First-principles data

Calculations on orthorhombic Ag$_2$Al (space group Pmmn) with MS2 yield a density of states within about 0.2 eV of the Fermi level of 0.310 states/eV per atom.
Calculations on cubic CoPt$_3$ (space group Pm$\bar{3}$m) (+0.75% [110] uniaxial strain) with DFT (PBEsol) (remark: doubtful) yield a density of states within about 0.2 eV of the Fermi level of 1.377 states/eV per atom, a mean Fermi velocity of 3.338 10⁵ m/s, a spin polarisation near the Fermi level of -40.10 % and an energy relative to the unstrained cell of 0.739 meV/atom.
Calculations on Mg7Zn (space group P-6m2) (+1% uniaxial strain along [1-100]) with BEEF-vdW (remark: doubtful) yield a density of states within about 0.2 eV of the Fermi level of 0.338 states/eV per atom.
With rev-vdW-DF2, we obtain for orthorhombic HfTe$_3$ (hafnium tritelluride) (space group Cmcm) a density of states within about 0.2 eV of the Fermi level of 0.305 states/eV per atom.